Formula  Symmetry  System  Theory  Surface energy [J/m2]
ordered Cd0.75Zn0.25Se0.5Te0.5  P3m1, No. 156  (11-20) slab, slab thickness = 11.1 Å  PBE  0.1